{"compound": "bare Cu2O(111)", "system": "reaction TiCl4 → TiCl3* + Cl* (dissociative adsorption), A_cell = 1.24 nm²", "method": "r2SCAN+rVV10", "remark": "other bonds change too", "saddle-point distance R(Ti···O) of the bond formed in the reaction [Å]": 1.80, "saddle-point distance R(Cl···Cu) of the bond formed in the reaction [Å]": 2.11, "saddle-point distance R(Ti···Cl) of the bond broken in the reaction [Å]": 3.32}